compound  symmetry  system  functional  remark  result
CrPt6Ni  P4/mmm  neutral Pt vacancy (next to 4 Ni and 8 Pt), 32-atom cell  LDA  doubtful  density of states within about 0.4 eV of the Fermi level 1.410 states/eV per atom; spin polarisation near the Fermi level 32.73 %; net spin moment of the cell 6.674 μB; largest spin moment on one atom 2.659 μB
Sc3RhNi2SiGe2  Amm2  -  LDA  -  density of states within about 0.4 eV of the Fermi level 0.541 states/eV per atom
Y2ZnO4  C2/m  substitutional Hf on the Y site (Hf_{Y}) (site 2 of 2), 1 out of 8  WC  -  net spin moment of the cell 0.936 μB; largest spin moment on one atom 0.204 μB
CaYS2  P63/mmc  (11-20) surface plane, 9.7 Å thick layer  r2SCAN+D3(BJ)-ATM  -  surface energy 1.21 J/m2
Rh4CoAl5  P4/mmm  (110) surface plane, 8.3 Å thick layer  r2SCAN  -  surface energy 2.10 J/m2
CsNa2As  Pmmn  substitutional Li on the Na site (Li_{Na}), 1 out of 16  HSE06  -  substitution energy -0.24 eV
Hf2TiO6  P42/mnm  (001) surface, 9.4 Å film  MACE-MPA-0 (machine-learned potential)  -  surface energy 1.83 J/m2
Rb2NaIrBr6  P-3m1  (10-10) surface plane, 19.1 Å thick layer  vdW-DF  -  ionization energy 4.68 eV
MgHg3STe3  Cm  -  SG4  -  volume 31.4 Å³/atom
Pt4SSe7  P3m1  substitutional I on the Se site (I_{Se}) (site 1 of 7), 1 out of 21  r2SCAN+D3(BJ)  doubtful  lattice constant c 21.11 Å
Sn2NiF6  P-3  2D form, layer count 1  PBEsol+SOC  -  net moment 0.22 μB/atom
Sn3Ge2  Cm  -  r2SCAN  -  density of states within about 0.4 eV of the Fermi level 0.077 states/eV per atom
WTi2O6  P-31m  (10-10) surface plane, 12.9 Å thick layer  HSE06  -  theoretical band gap 0.00 eV
IrCo3  P-6m2  (11-20) surface plane, 6.4 Å thick layer  PBEsol  -  mean distance to the nearest neighbour 2.403 Å; distance between the film's outermost nuclei 5.092 Å; shortest distance between two atoms 2.293 Å
ZrPtS3Se  P3m1  -  rev-vdW-DF2  doubtful: it relaxed to a cell whose proportions differ from the given one's by over 8%  volume 21.3 Å³/atom
HfNiP  Pnma  neutral P monovacancy (V_{P}), supercell size: 24 atoms  r2SCAN  -  mean outward shift of the defect site's first shell of neighbours -0.049 Å; largest shift of a host atom 0.183 Å
Mg2In7  P-31m  -  WC  doubtful: the k-mesh, or the interpolation on it, may be too coarse  density of states within about 0.2 eV of the Fermi level 0.288 states/eV per atom
Sr2IrZn  R3m  neutral Sr interstitial, 28-atom cell  r2SCAN  -  largest shift of a host atom 0.686 Å
InGa4Sb5  I-4  substitutional Si on the Ga site (Si_{Ga}), 1 out of 12  r2SCAN  -  lattice constant a 9.843 Å; lattice constant c 6.240 Å; mean distance from the doped site to its 4 nearest neighbours 2.634 Å; change in volume per atom 0.761 %
VCu2  P6/mmm  (10-10) surface, 10.7 Å film  MACE-MPA-0 (machine-learned potential)  -  surface energy 1.61 J/m2
anti-CdI2-type Ti2O  P-3m1  H substituting for O, 1 in 9  MACE-MPA-0 (machine-learned potential)  -  substitution energy 4.64 eV
Sn3Ge13  Cm  neutral Sn monovacancy (V_{Sn}) (site 2 of 3), in the tin-rich limit, using a cell of 32 atoms  PBEsol  -  defect formation energy 1.46 eV
Ag7Cu  P4/mmm  -  EAM (force field)  -  shear modulus (Hill average) 32.74 GPa; Young's modulus (Hill average) 89.41 GPa; elastic constant C11 167.0 GPa; elastic constant C12 66.25 GPa; elastic constant C13 99.12 GPa; elastic constant C33 133.6 GPa
MgNiO2  Pmmm  substitutional N on the O site (N_{O}) (next to 4 Mg and 2 Ni), 1 out of 24  DD-RSH-CAM  -  theoretical widest gap near the Fermi level 2.727 eV; theoretical gap between filled and empty levels 2.252 eV; net spin moment of the cell 1 μB; largest spin moment on one atom 1.831 μB